First-principles data

Within r²SCAN+rVV10//rev-vdW-DF2, the surface reaction CH$_3$CH$_2$OH_ads → CH$_3$CHOH_ads + H_ads on single-crystal Mo(110) (remark: the same calculation in rev-vdW-DF2 missed its lab check) is found to have an activation barrier from the adsorbed reactant of 0.69 eV and an energy of the transition state relative to the gas-phase reactant of -0.38 eV.